DFT results

InSe, free-standing 2D crystal, uniaxial strain of +1.6% parallel to the shortest primitive vector by PBEsol+D3(BJ) => CBM effective mass 0.17 m₀
NbPt₃ in Pm3̄m by optB88-vdW => computed E_gap 0.0 eV
SnHgZn2S4 in I-42m by PBEsol (remark: doubtful: two programs disagree under PBEsol) => CBM effective mass 0.60 m₀
S₆Se₄Sn₃W₂ in P3m1 by HSE06 (remark: doubtful: it includes the strain energy of another functional's geometry) => formation energy -0.3 eV/atom